DFT results

| compound | symmetry | case | functional | defect's deepest level by DD-RSH-CAM, from the nearer band edge [eV] |
|---|---|---|---|---|
| monoclinic As2Se3 | P21/c | interstitial Ni | the study of a defect in DD-RSH-CAM (with r2SCAN+rVV10's lattice and size correction) | 0.62 |